Calculated properties

formula	symmetry	case	theory	remark	result
2H-tungsten(IV) telluride	-	point defect F_Te	r²SCAN+rVV10 with HSE06 band edges	-	FWHM at 300 K of the luminescence from hole capture by a centre of charge 0 0.32 eV
wurtzite BeO	P63mc	C on O's site	HSE06	-	FWHM at 300 K of the luminescence from hole capture by a centre of charge -2 0.92 eV
YAG (yttrium aluminium garnet)	Ia3̄d, no. 230	point defect Ta_Al, position 16a, x/a = 0, y/b = 0, z/c = 0	DD-RSH-CAM	further charges may be stable	FWHM at 300 K of the luminescence from hole capture by a centre of charge +1 0.81 eV
AlBa₃F₉	Pnma, no. 62	point defect Baᵢ	r²SCAN with HSE06 band edges	further charges may be stable	FWHM at 300 K of the luminescence from hole capture by a centre of charge +1 0.67 eV
KBePO₄ (potassium beryllium phosphate)	Pna2₁, no. 33	point defect Cl_O, position 4a, x/a = 0.25, y/b = 0.04, z/c = 0.23	r²SCAN with HSE06 band edges	further charges may be stable	FWHM at 300 K of the luminescence from hole capture by a centre of charge -1 0.93 eV
trigonal lithium metaniobate	-	point defect Ta_Li	HSE06	-	FWHM at 300 K of the luminescence from hole capture by a centre of charge +3 0.59 eV
CuBSe₂	Pna2₁, no. 33	point defect Bᵢ	r²SCAN with HSE06 band edges	further charges may be stable	300 K emission peak width (FWHM) for capture of a CBM electron by the +1 charge state 0.22 eV
ordered Mg₀.₅Cd₀.₅Se	P3m1, no. 156	point defect Se_Cd	r²SCAN+rVV10 with HSE06 band edges	further charges may be stable	300 K emission peak width (FWHM) for capture of a CBM electron by the +1 charge state 0.43 eV
Al₂SiO₅	Pnnm, no. 58	point defect Al_Si	r²SCAN with HSE06 band edges	-	300 K emission peak width (FWHM) for capture of a CBM electron by the 0 charge state 0.87 eV
6H-Ta₂Ba₄O₉	P6₃/m, no. 176	point defect Ti_Ta	r²SCAN with HSE06 band edges	-	300 K emission peak width (FWHM) for capture of a CBM electron by the 0 charge state 0.68 eV
V₃LaO₉	P2₁/m, no. 11	point defect La_V, on the 2e position, fractional coordinates 0.74, 0.25, 0.35	r²SCAN with HSE06 band edges	-	300 K emission peak width (FWHM) for capture of a CBM electron by the -1 charge state 0.63 eV
rock-salt SrS	Fm-3m	Sr vacancy	r²SCAN+rVV10 with HSE06 band edges	-	300 K emission peak width (FWHM) for capture of a CBM electron by the -1 charge state 0.40 eV
orthoenstatite magnesium metasilicate	-	point defect Mg_Si, 8c (0.2, 0.03, 0.84)	r²SCAN with HSE06 band edges	-	300 K emission peak width (FWHM) for capture of a CBM electron by the -1 charge state 0.77 eV
Th₂NaK₃O₆	C2/c, no. 15	point defect V_O, on the 8f position with (x, y, z) = (0.15, 0.27, 0.65)	r²SCAN with HSE06 band edges	further charges may be stable	300 K emission peak width (FWHM) for capture of a CBM electron by the +2 charge state 0.54 eV
La₂O₂Te (lanthanum oxytelluride)	I4/mmm, no. 139	point defect Zr_La	r²SCAN with HSE06 band edges	-	FWHM at 300 K of the luminescence from hole capture by a centre of charge 0 0.41 eV
Cd3BeTe4	I-42m	Te on Cd's site, site 2a at 0 0 0	r²SCAN+rVV10 with HSE06 band edges	-	FWHM at 300 K of the luminescence from hole capture by a centre of charge -1 0.46 eV
MgNH (magnesium imide)	P6/m, no. 175	point defect Si_N, on the crystallographic 6k site with (x, y, z) = (0.08, 0.35, 0.5)	r²SCAN with HSE06 band edges	further charges may be stable	FWHM at 300 K of the luminescence from hole capture by a centre of charge -1 0.61 eV
CaB₄S₇	Pmn2₁, no. 31	point defect Cl_S, at (0.12, 0.33, 0.47) on the 4b Wyckoff position	r²SCAN with HSE06 band edges	-	FWHM at 300 K of the luminescence from hole capture by a centre of charge 0 0.62 eV
W₃Te₂Se₄	P6̄m2, no. 187	point defect Cr_W, position 1a, x/a = 0, y/b = 0, z/c = 0	r²SCAN+rVV10 with HSE06 band edges	further charges may be stable	300 K emission peak width (FWHM) for capture of a CBM electron by the +1 charge state 0.23 eV
TiGeO4	P21/c	Cr on Ti's site	r²SCAN with HSE06 band edges	-	300 K emission peak width (FWHM) for capture of a CBM electron by the 0 charge state 0.63 eV
GeAsSe	Pnna, no. 52	point defect P_Se	r²SCAN+rVV10 with HSE06 band edges	-	300 K emission peak width (FWHM) for capture of a CBM electron by the 0 charge state 0.24 eV
ordered Mg₀.₅Zn₀.₅Se	P4̄m2, no. 115	point defect Li_Mg	r²SCAN+rVV10 with HSE06 band edges	-	300 K emission peak width (FWHM) for capture of a CBM electron by the 0 charge state 0.38 eV
ordered Mg₀.₇₅Zn₀.₂₅O	Cmmm, no. 65	point defect V_Zn	r²SCAN with HSE06 band edges	-	300 K emission peak width (FWHM) for capture of a CBM electron by the -1 charge state 0.72 eV
ThNF (thorium nitride fluoride)	R3̄m, no. 166	point defect Nb_Th	r²SCAN with HSE06 band edges	further charges may be stable	FWHM at 300 K of the luminescence from hole capture by a centre of charge 0 0.58 eV